Simulation summary

crystal; space group; system; method; result
delafossite LaCuO2; R-3m; (01-12) surface; r2SCAN+rVV10; surface energy 0.7 J/m²
AuTi5N4; P63/mmc; -; PBEsol; bulk modulus 243 GPa